| compound | symmetry | measured | method | result |
|---|---|---|---|---|
| lead-tin yellow type I (Pb<sub>2</sub>SnO<sub>4</sub>) | P4<sub>2</sub>/mbc, #135 | refractive index = 2.29 (lead-tin yellow type I, at 589 nm) | r2SCAN meta-GGA | electronic permittivity 4.84; ionic permittivity 8.00; refractive index 2.20; birefringence 0.017; reflectance below the gap 0.141; electronic polarisability 16.5 Å³ per formula unit |
| Na2P2S6 | P21/m | - | r2SCAN meta-GGA | electron Frohlich coupling 3.96; electron polaron binding 117 meV; mean longitudinal polar phonon 28 meV |
| orthorhombic AsBaMgPSr | Cmc2<sub>1</sub>, #36 | - | r2SCAN+rVV10 | nearest neighbours (Mg–P) 2.60 Å; nearest neighbours (Mg–As) 2.80 Å; nearest neighbours (Sr–P) 2.99 Å; nearest neighbours (Ba–P) 3.17 Å |
| monoclinic ordered SnTe<sub>0.5</sub>Se<sub>1.5</sub> | Pm, #6 | - | r2SCAN+rVV10 | mean on site force constant (Sn) 130 N/m; mean on site force constant (Te) 95 N/m; mean on site force constant (Se) 93 N/m |